{"compound": "ZnCdO2", "space_group": "P-4m2", "method": "MACE-MPA-0 (machine-learned potential)", "Debye characteristic temperature from elastic data [K]": 290.9}
{"compound": "InGaScAlO6", "space_group": "No. 146", "method": "MACE-MPA-0 (machine-learned potential)", "Debye characteristic temperature from elastic data [K]": 582.1}
{"compound": "MoW2O9", "space_group": "No. 65", "method": "DFT-r2SCAN", "Debye characteristic temperature from elastic data [K]": 616.4}
{"compound": "InGa3Sb2As2", "space_group": "No. 38", "method": "DFT-PBE", "remark": "doubtful", "Debye characteristic temperature from elastic data [K]": 247.2}
{"compound": "BaSrZnTeO6", "space_group": "No. 216", "method": "DFT-PBEsol", "Debye characteristic temperature from elastic data [K]": 453.5}
{"compound": "3C-carborundum", "method": "GFN1-xTB (tight binding)", "Debye characteristic temperature from elastic data [K]": 1002, "measured": "Debye temperature = 1200 K (3C, quoted as acoustic-phonon Debye temperature, approximate)"}
{"compound": "ZrIn2N3", "space_group": "No. 71", "method": "MACE-MPA-0 (machine-learned potential)", "Debye characteristic temperature from elastic data [K]": 336.6}
{"compound": "NaLiSc2F8", "space_group": "P2/m", "method": "DFT-PBE", "Debye characteristic temperature from elastic data [K]": 343.4}